According to r²SCAN+U, Li7Mn20O40 (space group P1) has a max. atomic moment of 3.25 μ_B, a magnetic polarization J of 0.00 T and a magnetic energy difference ΔE = E_other − EFM (lowest-energy other order) of -5 meV per magnetic atom.

According to r2SCAN, Mn9RuSn2 (space group P-3m1) (remark: the magnetic order is undecided) has a max. atomic moment of 3.86 μ_B, a magnetic polarization J of 0.22 T, an abs(P(EF)) of 13 % and a magnetic energy difference ΔE = E_other − EFM (lowest-energy other order) of -117 meV per magnetic atom.

According to r2SCAN, BiRhRuO6 (space group P312) has a max. atomic moment of 1.30 μ_B, a magnetic polarization J of 0.21 T, an abs(P(EF)) of 99 % and a magnetic energy difference ΔE = E_other − EFM (lowest-energy other order) of 17 meV per magnetic atom.

According to r2SCAN, SrSc2IrO6 (space group P21/c) has a max. atomic moment of 0.51 μ_B, a magnetic polarization J of 0.00 T and a magnetic energy difference ΔE = E_other − EFM (lowest-energy other order) of -2 meV per magnetic atom.

According to r2SCAN, Ca2Mn2C3 (space group C2/m) has a max. atomic moment of 1.30 μ_B, a magnetic polarization J of 0.00 T, an abs(P(EF)) of 0.00 % and a magnetic energy difference ΔE = E_other − EFM (lowest-energy other order) of -11 meV per magnetic atom.

At the r2SCAN level, HoCr2Si2 (space group I4/mmm) (remark: 4f moments left out) shows a max. atomic moment of 2.83 μ_B, a magnetic polarization J of 0.00 T, an abs(P(EF)) of 0.00 % and a magnetic energy difference ΔE = E_other − EFM (lowest-energy other order) of -341.9 meV per magnetic atom.

At the r²SCAN+rVV10 level, Bi2CrS4 (space group P21/m) (remark: the magnetic order is undecided) shows a max. atomic moment of 2.79 μ_B, a magnetic polarization J of 0.05 T, an abs(P(EF)) of 19 % and a magnetic energy difference ΔE = E_other − EFM (lowest-energy other order) of 0.0 meV per magnetic atom.

At the r2SCAN level, CmFe3Si2 (space group P6/mmm) shows a max. atomic moment of 6.82 μ_B, a magnetic polarization J of 0.00 T, an abs(P(EF)) of 0.00 % and a magnetic energy difference ΔE = E_other − EFM (lowest-energy other order) of -18 meV per magnetic atom.

At the r²SCAN+U+rVV10 level, Fe8O9(OH)6 (space group P1) shows a max. atomic moment of 3.98 μ_B, a magnetic polarization J of 0.00 T and a magnetic energy difference ΔE = E_other − EFM (lowest-energy other order) of -188.3 meV per magnetic atom.

According to r²SCAN+rVV10, Co3AsP (space group P4/nmm) (remark: the magnetic order is undecided) has a max. atomic moment of 0.29 μ_B, a magnetic polarization J of 0.00 T, an abs(P(EF)) of 0.00 % and a magnetic energy difference ΔE = E_other − EFM (lowest-energy other order) of -1 meV per magnetic atom.

According to r2SCAN, Mn5Al2Si3 (space group P4/mmm) (remark: the magnetic order is undecided) has a max. atomic moment of 2.76 μ_B, a magnetic polarization J of 0.00 T, an abs(P(EF)) of 0.00 % and a magnetic energy difference ΔE = E_other − EFM (lowest-energy other order) of -37 meV per magnetic atom.

According to r2SCAN, Mg2MnAl3 (space group Ama2) has a max. atomic moment of 3.12 μ_B, a magnetic polarization J of 0.00 T, an abs(P(EF)) of 0.00 % and a magnetic energy difference ΔE = E_other − EFM (lowest-energy other order) of -59 meV per magnetic atom.